Relaxed structures from a DFT study of Si on P's site at the Ga core of the perfect 60° dislocation in GaP (F-43m)

They can include metastable forms and reference structures, such as a clean host or a free molecule. Learned potentials proposed many of the starting structures, and made any amorphous part.

The defect in the dipole's cell (Ga288P287Si, charge +1), relaxed in r2SCAN:
576
Lattice="18.2202 -18.9769 -0.8794 21.7806 18.9769 0.4988 0 0 15.4207" pbc="T T T"
P 22.14 -3.562 -0.008
Ga 17.63 -2.767 -0.021
Ga 24.356 -2.76 -0.008
P 20.079 -6.719 0.142
Ga 22.297 -5.933 0.12
P 15.479 -3.601 0.066
P 19.851 -16.214 0.199
Ga 22.145 -15.417 0.194
P 22.302 -13.045 0.22
Ga 24.576 -12.289 0.234
P 17.915 -9.882 0.249
P 24.625 -9.892 0.211
Ga 20.133 -9.086 0.204
Ga 26.879 -9.095 0.247
P 26.881 -6.669 0.183
Ga 15.645 -5.946 0.203
Ga 29.133 -5.795 0.245
P 29.16 -3.332 0.155
Ga 15.518 -15.403 0.263
P 15.66 -13.047 0.314
Ga 17.879 -12.242 0.252
P 10.66 -0.653 0.264
Ga 13.536 -9.101 0.368
P 13.476 -6.777 0.365
Ga 11.184 -2.921 0.391
P 11.336 -9.871 0.493
Ga 31.584 -2.68 0.46
Ga 9.107 -6.124 0.593
P 38.867 -0.423 0.646
P 6.883 -6.778 0.698
P 9.094 -3.838 0.712
Ga 34.572 0.443 0.726
Ga 4.972 -2.75 0.848
P 32.209 -0.331 0.815
P 35.067 2.774 0.831
Ga 33.131 6.8 0.946
P 5.507 -0.432 1.041
Ga 7.862 0.295 1.047
Ga 1.16 0.42 1.016
Ga 30.9 3.862 1.04
P 30.903 6.147 1.041
P 8.49 2.624 1.108
P 28.779 2.989 1.135
Ga 28.669 9.889 1.127
Ga 10.918 3.305 1.228
P 10.886 5.759 1.208
Ga 26.518 6.789 1.171
P 13.137 9.063 1.229
P 26.472 9.117 1.206
Ga 24.493 3.584 1.335
P 24.358 5.935 1.288
Ga 13.132 6.638 1.277
Ga 19.921 6.705 1.346
P 19.878 9.073 1.327
Ga 15.391 9.855 1.303
Ga 22.093 9.879 1.302
P 15.449 12.249 1.314
P 22.143 12.242 1.338
Ga 24.359 13.063 1.299
P 15.637 2.72 1.401
P 22.343 2.742 1.426
Ga 17.852 3.535 1.425
P 17.705 5.906 1.351
Ga 17.715 13.026 1.354
P 17.895 15.403 1.414
P 24.523 15.419 1.382
Ga 20.187 16.208 1.426
P 13.873 -0.513 1.49
P 20.573 -0.423 1.646
Ga 16.026 0.364 1.581
Ga 22.754 0.397 1.606
P 27.209 -0.355 1.662
P 18.771 -3.571 1.928
Ga 20.959 -2.772 1.888
P 25.586 -3.524 1.964
Ga 14.353 -2.809 1.974
Ga 27.839 -2.679 2.014
Ga 29.082 0.874 2.035
Ga 18.794 -15.404 2.136
Ga 21.201 -12.248 2.149
P 21.249 -9.877 2.133
Ga 23.49 -9.097 2.128
P 16.755 -6.736 2.13
P 23.455 -6.714 2.063
Ga 18.946 -5.93 2.061
Ga 25.691 -5.91 2.086
P 16.544 -16.23 2.175
P 18.959 -13.042 2.172
P 28.001 -9.933 2.194
Ga 16.82 -9.086 2.181
P 30.267 -6.638 2.205
Ga 14.612 -12.224 2.256
P 14.623 -9.888 2.279
Ga 12.376 -6.019 2.309
P 12.259 -3.702 2.296
Ga 10.231 -9.14 2.442
Ga 32.552 -5.902 2.352
P 32.698 -3.505 2.404
P 10.204 -6.839 2.496
Ga 35.046 -2.766 2.475
Ga 5.84 -5.963 2.648
P 35.571 -0.427 2.622
Ga 37.86 0.406 2.591
Ga 8.138 -2.968 2.679
P 5.924 -3.627 2.751
Ga 31.356 0.726 2.781
Ga 34.121 3.666 2.782
P 34.187 5.989 2.845
P 2.185 -0.402 2.942
P 31.921 2.986 2.898
P 8.757 -0.703 3
Ga 4.486 0.409 2.967
P 5.008 2.745 2.999
Ga 7.366 3.466 3.03
P 7.468 5.863 3.048
Ga 29.803 6.864 2.988
P 29.776 9.166 3.037
Ga 27.653 3.776 3.055
P 27.615 6.082 3.099
Ga 9.756 6.61 3.116
Ga 12.012 9.901 3.136
Ga 25.383 9.906 3.15
P 12.181 2.603 3.192
P 14.314 5.873 3.226
Ga 23.242 6.73 3.221
P 16.525 9.067 3.238
P 23.191 9.085 3.22
P 25.412 12.248 3.208
Ga 12.626 0.234 3.309
P 25.587 2.795 3.277
Ga 14.421 3.483 3.291
Ga 21.207 3.552 3.342
P 21.052 5.914 3.274
Ga 16.552 6.683 3.268
Ga 18.762 9.862 3.256
P 18.819 12.236 3.28
Ga 21.06 13.038 3.277
P 21.243 15.404 3.346
Ga 23.495 16.235 3.325
P 19.021 2.742 3.373
Ga 19.395 0.389 3.538
Ga 25.991 0.466 3.531
P 17.216 -0.429 3.55
P 23.865 -0.426 3.596
P 22.13 -3.572 3.846
Ga 17.629 -2.769 3.833
Ga 24.345 -2.769 3.843
P 15.478 -3.603 3.92
P 20.074 -6.724 3.997
P 26.883 -6.666 4.038
Ga 22.291 -5.94 3.974
P 29.169 -3.315 4.017
P 19.852 -16.214 4.056
Ga 15.517 -15.41 4.116
Ga 22.145 -15.417 4.051
P 22.302 -13.045 4.076
Ga 24.577 -12.288 4.09
Ga 17.876 -12.245 4.106
P 17.913 -9.886 4.103
P 24.626 -9.891 4.066
Ga 20.13 -9.09 4.058
Ga 26.881 -9.092 4.103
Ga 15.644 -5.948 4.057
Ga 29.134 -5.784 4.101
P 10.66 -0.651 4.118
P 15.659 -13.053 4.167
Ga 13.534 -9.106 4.22
P 13.475 -6.781 4.219
Ga 11.185 -2.919 4.246
P 11.335 -9.881 4.344
Ga 31.607 -2.655 4.331
Ga 9.107 -6.12 4.449
P 38.868 -0.422 4.517
P 6.882 -6.77 4.553
P 9.094 -3.835 4.567
P 32.265 -0.333 4.607
Ga 34.561 0.429 4.556
Ga 4.97 -2.75 4.704
P 35.075 2.76 4.68
Ga 30.906 3.838 4.841
Ga 33.128 6.788 4.79
P 5.504 -0.432 4.898
Ga 7.86 0.296 4.903
Ga 1.158 0.42 4.881
P 30.902 6.129 4.886
P 8.49 2.624 4.963
P 28.75 3.026 4.962
Ga 26.497 6.818 5.041
Ga 28.666 9.898 4.983
Ga 10.918 3.306 5.082
P 10.887 5.761 5.063
P 24.346 5.945 5.15
Ga 13.133 6.64 5.131
P 13.138 9.066 5.082
P 26.464 9.139 5.068
Ga 24.471 3.596 5.197
P 17.709 5.904 5.206
Ga 19.924 6.705 5.201
P 19.88 9.074 5.183
Ga 15.391 9.863 5.156
Ga 22.095 9.879 5.158
P 22.143 12.243 5.195
P 15.447 12.261 5.167
Ga 17.717 13.028 5.214
Ga 24.359 13.061 5.154
P 24.521 15.418 5.238
P 13.877 -0.513 5.344
P 15.64 2.719 5.256
P 22.327 2.745 5.288
Ga 17.856 3.533 5.282
P 17.898 15.402 5.283
Ga 20.187 16.209 5.288
Ga 16.031 0.364 5.435
P 20.539 -0.429 5.513
P 27.168 -0.355 5.504
Ga 22.703 0.398 5.484
Ga 20.953 -2.776 5.742
P 18.766 -3.576 5.783
P 25.575 -3.527 5.817
Ga 14.354 -2.809 5.829
Ga 29.058 0.878 5.758
P 23.451 -6.718 5.917
Ga 18.942 -5.934 5.915
Ga 25.687 -5.914 5.94
Ga 27.823 -2.675 5.86
P 16.542 -16.233 6.031
Ga 18.792 -15.406 5.992
P 18.957 -13.043 6.026
Ga 21.199 -12.25 6.003
P 21.247 -9.879 5.988
P 28 -9.935 6.048
Ga 16.817 -9.089 6.035
Ga 23.488 -9.1 5.983
P 16.752 -6.739 5.985
Ga 14.607 -12.23 6.106
P 14.62 -9.892 6.132
P 30.266 -6.641 6.058
Ga 12.377 -6.019 6.163
Ga 32.549 -5.902 6.212
P 12.26 -3.702 6.15
Ga 10.232 -9.141 6.291
P 10.205 -6.84 6.348
P 32.692 -3.506 6.275
Ga 35.037 -2.761 6.34
Ga 5.841 -5.961 6.505
Ga 8.139 -2.967 6.534
P 35.535 -0.419 6.488
Ga 37.836 0.406 6.457
Ga 31.324 0.7 6.523
P 5.925 -3.626 6.606
Ga 34.107 3.656 6.616
P 31.907 2.963 6.721
P 34.182 5.981 6.693
P 2.181 -0.403 6.806
Ga 4.484 0.408 6.826
Ga 29.802 6.864 6.826
P 8.759 -0.703 6.854
P 5.007 2.744 6.856
Ga 7.365 3.465 6.886
Ga 27.637 3.786 6.893
P 7.468 5.862 6.904
P 29.776 9.166 6.886
P 12.182 2.603 7.046
P 27.611 6.09 6.953
Ga 9.755 6.609 6.97
Ga 12.012 9.899 6.989
Ga 25.38 9.912 7.015
P 25.579 2.799 7.131
Ga 14.422 3.483 7.145
P 14.314 5.872 7.079
P 21.051 5.916 7.135
Ga 16.552 6.684 7.121
Ga 23.24 6.732 7.086
P 16.525 9.069 7.091
P 23.191 9.087 7.08
Ga 18.762 9.862 7.113
P 18.818 12.238 7.14
P 25.412 12.252 7.068
Ga 21.06 13.038 7.134
Ga 12.629 0.234 7.163
P 19.022 2.742 7.236
Ga 21.208 3.554 7.209
P 21.24 15.404 7.209
Ga 23.493 16.233 7.184
P 17.211 -0.429 7.413
Ga 19.386 0.389 7.409
Ga 25.977 0.47 7.376
P 23.855 -0.426 7.452
P 22.124 -3.574 7.701
Ga 17.629 -2.769 7.69
Ga 24.336 -2.77 7.697
Ga 22.288 -5.943 7.828
P 15.478 -3.603 7.776
P 19.847 -16.215 7.914
Ga 22.142 -15.419 7.908
P 22.299 -13.047 7.931
Ga 24.575 -12.292 7.945
P 24.622 -9.895 7.921
Ga 20.128 -9.092 7.913
P 20.071 -6.726 7.851
P 26.875 -6.675 7.891
Ga 15.644 -5.948 7.912
P 29.148 -3.338 7.863
Ga 15.511 -15.409 7.966
P 15.655 -13.052 8.02
Ga 17.874 -12.246 7.959
P 17.911 -9.887 7.958
Ga 26.877 -9.1 7.958
Ga 29.126 -5.803 7.954
P 10.662 -0.651 7.971
Ga 13.535 -9.104 8.072
P 13.476 -6.78 8.074
Ga 11.186 -2.92 8.1
P 11.337 -9.876 8.196
Ga 31.563 -2.683 8.197
Ga 9.108 -6.122 8.302
P 6.884 -6.773 8.408
P 9.095 -3.836 8.421
P 38.845 -0.42 8.383
P 32.148 -0.327 8.426
Ga 34.502 0.442 8.416
P 35.062 2.764 8.526
Ga 4.973 -2.751 8.56
Ga 30.916 3.857 8.648
Ga 33.131 6.794 8.634
Ga 1.147 0.42 8.742
P 30.903 6.143 8.728
P 5.509 -0.433 8.752
Ga 7.863 0.295 8.757
P 8.49 2.623 8.818
P 28.759 3.058 8.794
Ga 28.669 9.895 8.836
Ga 10.918 3.304 8.937
P 10.886 5.758 8.917
Ga 26.505 6.811 8.904
P 13.138 9.06 8.934
P 26.468 9.133 8.928
P 24.353 5.942 9.011
Ga 13.133 6.636 8.984
P 19.879 9.073 9.039
Ga 15.39 9.858 9.01
Ga 22.094 9.88 9.016
P 15.446 12.254 9.022
Ga 24.36 13.061 9.013
P 15.637 2.72 9.113
Ga 17.852 3.535 9.14
Ga 24.493 3.591 9.069
P 17.706 5.906 9.062
Ga 19.922 6.705 9.06
P 22.144 12.242 9.051
Ga 17.712 13.031 9.072
P 24.524 15.417 9.094
Ga 20.176 16.209 9.149
P 13.874 -0.513 9.201
P 22.343 2.747 9.153
P 17.883 15.409 9.151
P 27.161 -0.377 9.33
Ga 16.026 0.364 9.295
P 20.553 -0.425 9.377
Ga 22.723 0.401 9.353
P 18.769 -3.573 9.639
Ga 20.957 -2.774 9.601
Ga 28.99 0.926 9.597
P 25.566 -3.535 9.67
Ga 14.354 -2.809 9.685
Ga 27.815 -2.709 9.711
Ga 18.785 -15.406 9.848
P 21.244 -9.88 9.843
Ga 23.485 -9.104 9.838
P 16.753 -6.736 9.84
P 23.447 -6.721 9.772
Ga 18.945 -5.932 9.771
Ga 25.682 -5.923 9.794
P 16.526 -16.229 9.888
P 18.952 -13.043 9.881
Ga 21.197 -12.251 9.858
P 27.997 -9.942 9.903
Ga 16.819 -9.086 9.89
P 30.262 -6.661 9.908
Ga 14.61 -12.223 9.959
P 14.621 -9.887 9.986
Ga 12.378 -6.019 10.018
P 12.26 -3.702 10.005
Ga 10.236 -9.14 10.146
Ga 32.542 -5.913 10.062
P 32.657 -3.521 10.139
P 10.206 -6.839 10.204
Ga 34.997 -2.765 10.205
Ga 37.803 0.413 10.319
Ga 5.843 -5.965 10.36
Ga 8.14 -2.97 10.389
P 35.455 -0.407 10.361
Ga 31.34 0.782 10.351
P 5.926 -3.629 10.461
Ga 34.12 3.674 10.459
P 34.181 5.995 10.544
P 31.905 3.02 10.554
P 8.759 -0.705 10.709
P 2.187 -0.405 10.655
Ga 4.488 0.407 10.678
P 5.007 2.743 10.711
Ga 7.365 3.464 10.741
Ga 29.813 6.865 10.681
P 29.78 9.166 10.742
Ga 27.7 3.772 10.783
P 7.466 5.859 10.759
P 27.628 6.078 10.815
Ga 9.754 6.604 10.825
Ga 12.01 9.886 10.841
P 12.18 2.603 10.902
P 14.312 5.873 10.935
Ga 23.241 6.733 10.942
P 16.523 9.067 10.946
P 23.192 9.086 10.935
Ga 25.384 9.908 10.874
P 25.414 12.248 10.924
Ga 12.625 0.234 11.019
P 25.629 2.784 10.993
Ga 14.419 3.483 11.001
P 21.052 5.915 10.991
Ga 16.55 6.683 10.977
Ga 18.761 9.86 10.967
P 18.819 12.233 10.992
Ga 21.06 13.035 10.988
Ga 23.496 16.233 11.037
P 19.022 2.743 11.09
Ga 21.209 3.554 11.065
P 21.245 15.401 11.059
P 17.213 -0.428 11.269
P 23.899 -0.422 11.322
Ga 19.39 0.39 11.266
Ga 26.044 0.445 11.259
Ga 17.63 -2.767 11.546
P 15.479 -3.601 11.631
P 22.134 -3.569 11.558
Ga 24.349 -2.769 11.561
P 20.075 -6.722 11.708
P 26.861 -6.697 11.746
Ga 22.293 -5.938 11.685
P 29.108 -3.418 11.709
P 19.846 -16.215 11.765
Ga 15.522 -15.387 11.829
Ga 22.141 -15.419 11.761
P 22.297 -13.048 11.786
Ga 24.571 -12.296 11.8
Ga 17.879 -12.238 11.816
P 17.914 -9.88 11.814
P 24.616 -9.902 11.776
Ga 20.131 -9.087 11.769
Ga 26.869 -9.113 11.813
Ga 15.646 -5.945 11.768
Ga 29.108 -5.848 11.804
P 10.661 -0.653 11.829
P 15.657 -13.036 11.878
Ga 13.539 -9.1 11.929
P 13.478 -6.776 11.93
Ga 11.185 -2.921 11.956
Ga 31.465 -2.736 12.049
P 11.341 -9.87 12.053
Ga 9.108 -6.124 12.159
P 38.854 -0.424 12.217
P 6.885 -6.778 12.264
P 9.095 -3.838 12.278
Si 31.879 -0.365 12.339
Ga 34.511 0.532 12.31
Ga 4.974 -2.751 12.414
P 35.056 2.823 12.398
Ga 29.456 0.7 12.522
Ga 30.937 3.879 12.508
Ga 33.142 6.802 12.494
P 5.511 -0.434 12.606
Ga 7.865 0.294 12.612
Ga 1.153 0.42 12.585
P 30.914 6.158 12.591
P 8.49 2.623 12.673
P 28.843 2.959 12.661
Ga 28.671 9.889 12.694
Ga 10.917 3.305 12.793
P 10.885 5.758 12.773
Ga 13.132 6.637 12.841
Ga 26.515 6.799 12.763
P 13.136 9.061 12.792
P 26.472 9.123 12.784
Ga 24.499 3.588 12.903
P 17.705 5.906 12.917
P 24.357 5.939 12.861
Ga 19.921 6.705 12.913
P 19.878 9.073 12.893
Ga 15.389 9.857 12.865
Ga 22.093 9.879 12.871
P 22.144 12.241 12.905
P 15.445 12.252 12.875
Ga 17.713 13.024 12.921
Ga 24.36 13.061 12.867
P 24.525 15.417 12.948
P 15.636 2.72 12.968
P 22.349 2.744 13.001
Ga 17.851 3.535 12.994
P 17.892 15.399 12.987
Ga 20.182 16.205 12.994
P 13.873 -0.513 13.056
Ga 16.025 0.364 13.149
P 20.564 -0.423 13.23
P 27.424 -0.341 13.155
Ga 22.739 0.398 13.21
P 18.773 -3.57 13.495
P 25.585 -3.519 13.532
Ga 14.353 -2.809 13.541
Ga 20.961 -2.771 13.457
P 23.455 -6.713 13.629
Ga 18.948 -5.928 13.627
Ga 27.838 -2.69 13.56
P 16.535 -16.229 13.74
Ga 18.791 -15.404 13.701
P 18.956 -13.04 13.737
Ga 21.2 -12.248 13.714
P 21.248 -9.876 13.699
Ga 16.823 -9.081 13.747
Ga 23.489 -9.098 13.694
P 16.756 -6.732 13.696
Ga 25.693 -5.912 13.652
Ga 14.62 -12.212 13.824
P 14.625 -9.878 13.845
P 27.998 -9.94 13.76
P 30.263 -6.654 13.77
Ga 12.376 -6.02 13.875
Ga 32.55 -5.92 13.923
P 12.259 -3.703 13.861
Ga 10.233 -9.145 14.005
P 32.678 -3.53 13.961
Ga 35.019 -2.771 14.034
P 10.205 -6.843 14.06
Ga 5.842 -5.965 14.215
Ga 8.139 -2.969 14.245
P 35.511 -0.418 14.178
Ga 37.835 0.41 14.152
P 5.926 -3.629 14.317
Ga 31.734 0.827 14.355
Ga 34.134 3.709 14.359
P 34.188 6.022 14.414
P 2.188 -0.404 14.504
Ga 4.489 0.407 14.53
P 31.895 3.092 14.465
Ga 29.808 6.852 14.547
P 8.758 -0.705 14.566
P 5.008 2.744 14.564
Ga 7.365 3.464 14.596
Ga 27.713 3.689 14.622
P 7.467 5.86 14.614
P 29.779 9.156 14.6
P 27.641 6.019 14.651
Ga 9.754 6.606 14.682
Ga 12.01 9.892 14.702
Ga 25.383 9.909 14.723
P 12.18 2.603 14.757
P 25.619 2.783 14.829
P 14.311 5.873 14.791
P 21.052 5.915 14.842
Ga 16.549 6.684 14.832
Ga 23.242 6.729 14.791
P 16.522 9.067 14.802
P 23.192 9.084 14.788
Ga 18.76 9.859 14.821
P 18.819 12.233 14.844
P 25.413 12.249 14.777
Ga 21.06 13.036 14.841
Ga 12.624 0.234 14.875
P 19.022 2.743 14.941
Ga 14.418 3.483 14.856
Ga 21.21 3.554 14.911
P 21.246 15.401 14.909
Ga 23.497 16.234 14.889
Ga 26.144 0.478 15.048
P 17.213 -0.428 15.121
P 23.972 -0.409 15.139
Ga 19.39 0.389 15.114
